short-circuited TiN(111)/Al$_{0.67}$Sc$_{0.33}$N(0001)/TiN(111) capacitor with a wurtzite film and Ti-terminated electrodes, 8 cation planes thick, ordered alloy with zigzag chains of the rarer cation, rock-salt TiN strained to fit the film, abrupt single-domain model, polarized from bottom to top, with one added H atom in the layer of cation plane 2 from the bottom, one per 55 Å², neutral cell by r²SCAN+rVV10 (remark: not checked against measurements; the electrode is strained by up to 5.6%) => raw formation energy of an added H atom with respect to H$_{2}$ at 0 K 1.71 eV, electrons transferred from defect to bottom-electrode atoms (Bader) 0.37, ΔN$_{e}$ (Bader, defect to top electrode's own atoms) 0.00, Bader charge of the added H 0.36 e
shorted metal-ferroelectric-metal structure of Pca2_1 Hf$_{0.5}$Zr$_{0.5}$O$_{2}$(001) with Ti-terminated TiN(111) as top and bottom electrodes, 8 cation planes thick, ordered alloy, rock-salt TiN strained to fit the film, abrupt single-domain model, polarization counted from cubic fluorite, polarized from bottom to top, with one added H atom in the top electrode, one per 79 Å², neutral cell by r²SCAN+rVV10 (remark: not checked against measurements; the film became distorted at an interface) => raw formation energy of an added H atom with respect to H$_{2}$ at 0 K 2.04 eV, electrons transferred from defect to bottom-electrode atoms (Bader) -0.13, ΔN$_{e}$ (Bader, defect to top electrode's own atoms) -0.30, Bader charge of the added H -0.40 e, depth of the added H past the electrode's first metal plane 2.62 Å